Compound  Symmetry  Functional  Heat of formation [eV atom⁻¹]
InTi3N3  Pmmn  r2SCAN meta-GGA  -1.57
Co₂MnO₅(OH)  P1  r2SCAN meta-GGA  -1.37
Hf₂SeBr₂  P6₃/mmc  r2SCAN+D4  -1.34
Ti₂RuCu₂  I4/mmm  DFT-LDA  -0.37
Sc₂W  P4/nmm  r2SCAN meta-GGA  0.07
Pd₆Tl₂H  P4/mmm  r2SCAN meta-GGA  -0.25
CsRbSc₆In₆(NO₂)₂F₄₀  P1̄  r2SCAN meta-GGA  -3.10
MoFeSi  Pnma  GGA-PBEsol  -0.47
Mg₂Zn₂SiN₄  Pbca  r2SCAN+rVV10  -0.80
Ca₆CoPd₈Si₃  C2/m  GGA-PBEsol  -0.75
VMoCoAgZnSi  P4/nmm  r2SCAN meta-GGA  -0.08
LaFe₂Si₂  I4/mmm  GGA-PBEsol  -0.66
Ge₂SiP₄  P4̄2m  r2SCAN+rVV10  -0.04
Y₂Fe₃Ru  R3̄m  r2SCAN meta-GGA  -0.12
ZrAsF  C2  r2SCAN+rVV10  -2.21
Cu₅MgCo₁₂O₂₄  I4̄m2  r2SCAN+U  -1.22
BaSb₂Te₄  I4̄2d  HSEsol  -0.57
Nb3N4  Cmcm  r2SCAN meta-GGA  -1.20
Ba₂CoNi₄Ge₄  C2/m  r2SCAN meta-GGA  -0.43
V₃W₅Cu₂  P4/nmm  r2SCAN meta-GGA  -0.05
CrMn2SiC  Cmcm  GGA-PBEsol  -0.24
AuMoN  P3̄1m  r2SCAN meta-GGA  -0.33
Ru₃Ge  P2₁  r2SCAN meta-GGA  -0.08
Co₇PtB  F4̄3m  r2SCAN meta-GGA  0.06